At the r²SCAN level, rhombohedral IrAg12Au7Zn8 (#160) shows a net magnetic moment of 0.0 μB/atom.

At the r²SCAN level, HfReN3 (Cmcm) shows a net magnetic moment of 0.0 μB/atom.

According to r²SCAN, orthorhombic MnIr3Ga2 (#71) has a net magnetic moment of 0.0 μB/atom.

At the r2SCAN+rVV10 level, tetragonal CuInSiSe4 (#82) shows a net magnetic moment of 0.0 μB/atom.

According to r²SCAN, cubic Lu3Au3Sb4 (#220) has a net magnetic moment of 0.0 μB/atom.

According to r2SCAN+rVV10, RaSr2Ge2Si2Se (I4cm) has a net magnetic moment of 0.0 μB/atom.

At the r²SCAN level, YGe (Pnma) shows a net magnetic moment of 0.0 μB/atom.

At the r²SCAN level, Fe2CoRu (F-43m) shows a net magnetic moment of 2.3 μB/atom.

According to r²SCAN, Fe2NiSb2 (C2/m) (remark: the magnetic order is undecided) has a net magnetic moment of 1.1 μB/atom.

At the r²SCAN level, rhombohedral B2O3 (#167) shows a net magnetic moment of 0.0 μB/atom.

According to r2SCAN+rVV10, cubic Cd30SnSe24S8 (#215) has a net magnetic moment of 0.0 μB/atom.

According to r²SCAN, orthorhombic Ni8Cu (#71) has a net magnetic moment of 0.6 μB/atom.